DFT results

DFT-PBEsol run on rhombohedral ordered Pb3Ge1.5Si2.5 (No. 160), in the unit cell of Sn6Ge3Si5 finished: D(E) averaged from about 0.4 eV below to about 0.4 eV above E_F = 0.242 states/eV per atom